Calculated properties

PBEsol+DMFT at 600 K, paramagnetic gives Mn₂GeO₄ (No. 55) a maximum root-mean-square z component of the instantaneous local moment in DMFT of 4.86 Bohr magnetons, a largest screened local moment along one axis from paramagnetic DMFT of 4.8 Bohr magnetons and a PM-phase electronic gap within DMFT of 3.3 eV. HSE06 gives MoLiF₄ (No. 13) a calculated minimum direct band gap of 4.33 eV and a volumetric mass density of 4.20 g/cm³. r2SCAN gives CuKTe₂ (No. 129) a K0 of 28 GPa. r2SCAN+U predicts that CaCo3O5 (Cmcm) has a highest magnetic moment on any atom of 2.90 Bohr magnetons, a magnetisation μ0M of 0.00 T and an energy gain of the FM state over the most stable alternative spin configuration of -110 meV per magnetic atom. HSE06 gives Sr₃NCl₃ (No. 221) a calculated minimum direct band gap of 2.10 eV. r2SCAN+rVV10 predicts that TiSi₂O₆ (No. 2) has a volumetric mass density of 3.02 g/cm³ and an atomisation energy per atom of 6.65 eV atom⁻¹. r2SCAN+U+rVV10 gives Fe₂OBr₄ (No. 12) a calculated minimum direct band gap of 1.74 eV. r2SCAN gives FeLiS₂ (No. 1) a calculated minimum direct band gap of 1.06 eV.